r2SCAN predicts that monoclinic AlBi₂O₆Sc in #14 has a theoretical Eg of 3.1 eV. r2SCAN predicts that monoclinic As₂FeRuV₂ in #6 has a mean atoms-in-molecules (AIM) charge on V of 1.14 e, a mean atoms-in-molecules (AIM) charge on Fe of -0.39 e, a mean atoms-in-molecules (AIM) charge on Ru of -0.73 e and a mean atoms-in-molecules (AIM) charge on As of -0.59 e. r2SCAN+U gives orthorhombic B₄MnO₇ in #63 a B–O nearest-neighbor distance of 1.42 Å and a Mn–O nearest-neighbor distance of 2.13 Å. r2SCAN gives CuTaS3 in Pnma an energy separation between the two highest valence bands of 0.00 eV.